DFT results

1. AgAlSeS (space group I2₁2₁2₁): GGA-PBEsol (remark: doubtful: the cell and its end members may not have kept one structure) alloy formation enthalpy from the I-42d parent compounds AgAlS₂ and AgAlSe₂ 4.936 meV atom⁻¹